Computed values

Crystal & Symmetry & Case & Functional & Specific surface energy [J/m^2] \\
\hline
TaVO$_{5}$ & P2$_{1}$/c, #14 & (10$\bar{1}$) facet, top layer O, then O, O, V, V, O and TaO$_{3}$ & r2SCAN & 0.9 \\
Mg$_{2}$Ga$_{2}$Se$_{3}$S$_{2}$ & P$\bar{3}$m1, #164 & (0001) facet, top layer Se, then Ga & r2SCAN+rVV10 & 0.1 \\